| formula | symmetry | case | theory | remark | result |
|---|---|---|---|---|---|
| CaAgBi | #187 | using the CaAgSb cell parameters | SCAN | - | density of electronic states g(E) within roughly 0.2 eV on either side of the Fermi level 0.260 states/eV per atom |
| Cr3Si-type Nb₃Pt | - | - | r²SCAN | - | density of electronic states g(E) within roughly 0.2 eV on either side of the Fermi level 1.263 states/eV per atom; G_VRH 88.40 GPa; E_VRH 233.6 GPa; elastic constant C11 398.6 GPa; elastic constant C12 126.9 GPa; elastic constant C44 65.85 GPa |
| Ti₂W₃Ni | #5 | at a pressure of 8 GPa | GGA-PBEsol | - | density of electronic states g(E) within roughly 0.2 eV on either side of the Fermi level 0.962 states/eV per atom |
| In₂CoSn | #194 | - | GGA-PBEsol | doubtful | density of electronic states g(E) within roughly 0.2 eV on either side of the Fermi level 0.736 states/eV per atom; highest spin moment of any atom 0.640 μ_B |
| LiNi4Sb2 | R-3m | - | MS1 | - | density of electronic states g(E) within roughly 0.2 eV on either side of the Fermi level 0.702 states/eV per atom |
| V₈Ge | #139 | - | BEEF-vdW | - | density of electronic states g(E) within roughly 0.2 eV on either side of the Fermi level 1.346 states/eV per atom |
| V₄Zn₄Co | #139 | - | DFT-LDA | - | density of electronic states g(E) within roughly 0.2 eV on either side of the Fermi level 0.702 states/eV per atom |
| Zr₄C₃ | #166 | - | r²SCAN | - | density of electronic states g(E) within roughly 0.2 eV on either side of the Fermi level 0.344 states/eV per atom; G_VRH 96.46 GPa; E_VRH 241.7 GPa; elastic constant C11 376.9 GPa; elastic constant C12 86.46 GPa; elastic constant C13 63.97 GPa |
| Rb2MoF6 | P-3m1 | - | GGA-PBEsol | - | density of electronic states g(E) within roughly 0.2 eV on either side of the Fermi level 0.870 states/eV per atom; spin polarisation near the Fermi level 100 %; highest spin moment of any atom 1.667 μ_B |
| Mo2CuCo5 | Amm2 | - | revTPSS | doubtful: a missing or small moment may come from starting with too little spin, or none | density of electronic states g(E) within roughly 0.2 eV on either side of the Fermi level 0.796 states/eV per atom |
| WAs₄ | #15 | - | HSE | - | density of electronic states g(E) within roughly 0.2 eV on either side of the Fermi level 0.104 states/eV per atom |
| Hf5Zn3 | P4/mmm | -3% biaxial strain in the (001) plane | rSCAN | doubtful: the k-mesh, or the interpolation on it, may be too coarse | density of electronic states g(E) within roughly 0.2 eV on either side of the Fermi level 0.575 states/eV per atom |
| Hf₃Rh₄Ni | #123 | using the Ti₃Rh₄Ni cell parameters | DFT-LDA | doubtful: the average over energy may be far from the value at the Fermi level itself, and can even change the other way | density of electronic states g(E) within roughly 0.2 eV on either side of the Fermi level 0.433 states/eV per atom |
| CrC | Fm-3m | - | DFT-LDA | - | density of electronic states g(E) within roughly 0.2 eV on either side of the Fermi level 1.087 states/eV per atom; average Fermi velocity 2.880 10⁵ m/s; spin polarisation near the Fermi level 33.52 %; highest spin moment of any atom 0.517 μ_B |
| NbPt₂SSe₅ | #156 | - | mBEEF | - | density of electronic states g(E) within roughly 0.2 eV on either side of the Fermi level 0.350 states/eV per atom |
| LaFeSi | #129 | +1.5% (100) biaxial strain | MN15-L | - | density of electronic states g(E) within roughly 0.2 eV on either side of the Fermi level 0.929 states/eV per atom |